DFT results

gas-phase dissociation LaMe → La + CH3 by B2GP-PLYP-D3(BJ)//ωB97X-D3(BJ) (remark: not checked against measurements; spin-contaminated; an atom's spin-orbit lowering may be too small) -> 0 K bond dissociation energy 2.67 eV
the gas-phase dissociation Si(O)H(OH) → Si(O)H + OH by r²SCAN-D4//ωB97X-D3(BJ) (remark: not checked against measurements) -> 0 K bond dissociation energy 5.21 eV
the gas-phase dissociation GeMe2Cl → GeMeCl + CH3 by ωB97M-V//ωB97X-D3(BJ) (remark: not checked against measurements) -> 0 K bond dissociation energy 1.66 eV
gas-phase dissociation Se(NEtMe)(OH) → Se(NEtMe) + OH by PBE0-D3(BJ)//ωB97X-D3(BJ) (remark: not checked against measurements) -> 0 K bond dissociation energy 2.49 eV